{"formula": "B-Gd₂O₃", "case": "biaxial ε_∥ = -1.2%, (001) plane", "xc": "PBEsol", "longest Gd bond length in the first coordination shell [Å]": 2.707, "out-of-plane strain normal to (001) [%]": 0.784}